Formula  Symmetry  System  Method  Remark  Result
m-zirconia  -  Cd-on-Zr substitution, overall spin moment 1 μB when the defect charge is -1, 0 μB when it is -2  r2SCAN meta-GGA  one charge is never the lowest (negative U)  ΔQ (-1/-2) 2.11 amu^½ Å; maximum ionic displacement between the -1 and -2 charge states 0.20 Å
beta-silicon nitride  -  complex of a missing N atom and an Al-on-Si substitution, 3-coordinate N site, mean N–Si bond length 1.73 Å, spin-only moments 0 μB (charge +2) and 1 μB (charge +1)  HISS  one charge is never the lowest (negative U)  ΔQ (+2/+1) 3.86 amu^½ Å; maximum ionic displacement between the +2 and +1 charge states 0.52 Å
α-quartz SiO2  P3221  Zr on Si's site next to interstitial H, net spin 0 μB at charge +1 and 1 μB at charge 0  r2SCAN meta-GGA  one charge is never the lowest (negative U)  ΔQ (+1/0) 3.92 amu^½ Å; maximum ionic displacement between the +1 and 0 charge states 0.30 Å
4H-silicon carbide  P63mc  complex of a Mg-on-Si substitution and a B-on-C substitution, on the quasi-cubic site of C and the quasi-cubic site of Si, net spin 1 μB at charge -2 and 0 μB at charge -3  HISS  the pair isn't bound at some charges  ΔQ (-2/-3) 0.74 amu^½ Å; maximum ionic displacement between the -2 and -3 charge states 0.06 Å
alpha-alumina  R-3c  As-on-Al substitution, overall spin moment 0 μB when the defect charge is -2, 1 μB when it is -3  r2SCAN meta-GGA  one charge is never the lowest (negative U)  ΔQ (-2/-3) 3.11 amu^½ Å; maximum ionic displacement between the -2 and -3 charge states 0.27 Å
wurtzite AlN  P63mc  Ca on Al's site next to a vacancy of Al, net spin 0 μB at charge 0 and 1 μB at charge -1  HISS  -  ΔQ (0/-1) 1.53 amu^½ Å; maximum ionic displacement between the 0 and -1 charge states 0.14 Å
diamond cubic Si  Fd-3m  Sn on Si's site next to interstitial Cu, net spin 0 μB at charge +1 and 1 μB at charge 0  HSE06 hybrid DFT  depends on the cell's size  ΔQ (+1/0) 0.26 amu^½ Å; maximum ionic displacement between the +1 and 0 charge states 0.01 Å
monoclinic gallium oxide  -  K-on-Ga substitution, 6-coordinate Ga site, mean Ga–O bond length 2.00 Å, spin-only moments 1 μB (charge +1) and 0 μB (charge 0)  r2SCAN meta-GGA  the same atoms are lower as another defect  ΔQ (+1/0) 2.33 amu^½ Å; maximum ionic displacement between the +1 and 0 charge states 0.18 Å
m-hafnium oxide  -  complex of an interstitial Li atom and a Sn-on-Hf substitution, spin magnetic moments of 1 and 0 μB in charge states 0 and -1, respectively, metastable in charge state 0  DD-r2SCAN  one charge is never the lowest (negative U)  ΔQ (0/-1) 2.15 amu^½ Å; maximum ionic displacement between the 0 and -1 charge states 0.21 Å
C on Hf's site near the interface of monoclinic HfO2(001) on amorphous SiO2  -  interface 2, 0.4 Å deep in monoclinic HfO2, 7 bonds to O  HSE06 hybrid DFT  one site in one model; includes a wider rearrangement of the stack; involves a charge at which the stack's own anions bond to each other; this method missed its lab check; includes rebonding  ΔQ (+2/0) 8.5 amu^½ Å
anatase titanium dioxide  I41/amd  missing Ti atom, spin magnetic moments of 2 and 1 μB in charge states 0 and -1, respectively, metastable in charge state 0  r2SCAN meta-GGA  one charge is never the lowest (negative U)  ΔQ (0/-1) 8.42 amu^½ Å; maximum ionic displacement between the 0 and -1 charge states 1.47 Å
HZO  Pc  complex of a missing O atom and a missing O atom, O site with Hf×2, Zr×2 at ⟨d⟩ = 2.19 Å plus O site with Hf×2, Zr×2 at ⟨d⟩ = 2.19 Å, spin moment 1 μB at q = +1, 0 μB at q = 0, metastable configuration for q = +1  DD-r2SCAN  -  ΔQ (+1/0) 2.70 amu^½ Å; maximum ionic displacement between the +1 and 0 charge states 0.14 Å
bixbyite indium oxide  -  Se-on-O substitution, overall spin moment 0 μB when the defect charge is +2, 1 μB when it is +1  r2SCAN meta-GGA  one charge is never the lowest (negative U)  ΔQ (+2/+1) 5.48 amu^½ Å; maximum ionic displacement between the +2 and +1 charge states 0.37 Å
wurtzite gallium nitride  -  complex of a N interstitial and an In-on-Ga substitution, overall spin moment 1 μB when the defect charge is +2, 2 μB when it is +1  HISS  the pair isn't bound at some charges  ΔQ (+2/+1) 2.50 amu^½ Å; maximum ionic displacement between the +2 and +1 charge states 0.19 Å